When P on N's site in wurtzite AlN in P63mc (charge +1, 1 unpaired electron) is calculated with r2SCAN, the d_P–Al (3 nearest Al) is 2.21 Å, the stretching force constant between phosphorus and each of its 3 nearest aluminum atoms is 11.9 eV/Å², the separation between phosphorus and its 4th closest neighboring aluminum atom is 2.39 Å and the P–Al stretching force constant for the 4th nearest Al atom is 4.5 eV/Å².